DFT results

MS1 run on TaPd [P4/nmm], (100) surface, 4.9 Å film finished: electronic DOS in a window of about ±0.2 eV centered on the Fermi energy = 0.968 states/eV per atom
AM05 run on BaGe₃Se₄ [#6], neutral vacancy on the Se sublattice (site 4 of 4), 32-atom cell, μi = μi(pure element) (remark: doubtful: it includes the strain energy of another functional's geometry) finished: defect formation enthalpy ΔHf = 2.25 eV